formula & space group & theory & mean distance between the selenium site and the 5 closest atoms [Å] \\
\hline
monoclinic Sn₃Se₂ & P2₁/m & GGA-PBE & 2.970 \\